First-principles data

crystal & space group & functional & result \\
\hline
MoPt2-type Ni₂V & - & r2SCAN meta-GGA & mean Bader basin volume (V) 9.5 Å³; mean Bader basin volume (Ni) 11.9 Å³ \\
Pt₄RhV₅ & P4/mmm & r2SCAN meta-GGA & mean Bader basin volume (V) 9.8 Å³; mean Bader basin volume (Rh) 17.0 Å³; mean Bader basin volume (Pt) 18.6 Å³ \\
MgSiYb & Pnma & r2SCAN meta-GGA & mean Bader basin volume (Yb) 18.2 Å³; mean Bader basin volume (Mg) 7.2 Å³; mean Bader basin volume (Si) 40.0 Å³ \\
MoSe₂Te₄W₂ & P3m1 & r2SCAN+rVV10 & mean Bader basin volume (W) 16.4 Å³; mean Bader basin volume (Mo) 14.7 Å³; mean Bader basin volume (Te) 29.9 Å³; mean Bader basin volume (Se) 27.4 Å³ \\
AsCr₂Te₆ & P3̄1m & r2SCAN+rVV10 & mean Bader basin volume (Cr) 12.2 Å³; mean Bader basin volume (As) 21.1 Å³; mean Bader basin volume (Te) 32.0 Å³ \\
tetragonal calcium titanate perovskite & - & r2SCAN meta-GGA & mean Bader basin volume (Ca) 11.6 Å³; mean Bader basin volume (Ti) 6.6 Å³; mean Bader basin volume (O) 12.6 Å³ \\
SbF₃ (antimony trifluoride) & C2/m & r2SCAN+rVV10 & mean Bader basin volume (Sb) 18.6 Å³; mean Bader basin volume (F) 14.5 Å³ \\
GeIrTi & Ima2 & r2SCAN meta-GGA & mean Bader basin volume (Ti) 10.0 Å³; mean Bader basin volume (Ir) 19.8 Å³; mean Bader basin volume (Ge) 15.5 Å³ \\
BCuNY & P4/nmm & r2SCAN meta-GGA & mean Bader basin volume (Y) 12.9 Å³; mean Bader basin volume (Cu) 12.2 Å³; mean Bader basin volume (B) 7.6 Å³; mean Bader basin volume (N) 14.4 Å³ \\
C₂PSiZr₄ & P6̄m2 & r2SCAN meta-GGA & mean Bader basin volume (Zr) 13.0 Å³; mean Bader basin volume (Si) 24.4 Å³; mean Bader basin volume (C) 15.2 Å³; mean Bader basin volume (P) 21.7 Å³ \\
AlBi₃Te₆ & Cmc2₁ & r2SCAN+rVV10 & mean Bader basin volume (Bi) 27.5 Å³; mean Bader basin volume (Al) 8.9 Å³; mean Bader basin volume (Te) 41.9 Å³ \\
MoNbTa₂ & F4̄3m & r2SCAN meta-GGA & mean Bader basin volume (Ta) 17.5 Å³; mean Bader basin volume (Nb) 15.7 Å³; mean Bader basin volume (Mo) 18.6 Å³ \\
AuCsI₄O₁₂ & P1̄ & r2SCAN meta-GGA & mean Bader basin volume (Cs) 34.4 Å³; mean Bader basin volume (Au) 19.6 Å³; mean Bader basin volume (I) 16.7 Å³; mean Bader basin volume (O) 15.9 Å³ \\
Co₂Mg₃Si & Fd3̄m & r2SCAN meta-GGA & mean Bader basin volume (Mg) 7.0 Å³; mean Bader basin volume (Co) 25.1 Å³; mean Bader basin volume (Si) 18.0 Å³ \\
Cs₇Cu₆F₁₉ & P2₁/c & r2SCAN+U & mean Bader basin volume (Cs) 33.2 Å³; mean Bader basin volume (Cu) 9.1 Å³; mean Bader basin volume (F) 14.5 Å³ \\
GaNiPd & Cm & r2SCAN meta-GGA & mean Bader basin volume (Ni) 11.6 Å³; mean Bader basin volume (Pd) 16.0 Å³; mean Bader basin volume (Ga) 11.7 Å³ \\